When PbSnSSe [R-3m] is calculated with rMS-RPBEl (remark: doubtful: it includes the strain energy of another functional's geometry), the formation energy per atom is -0.4 eV/atom.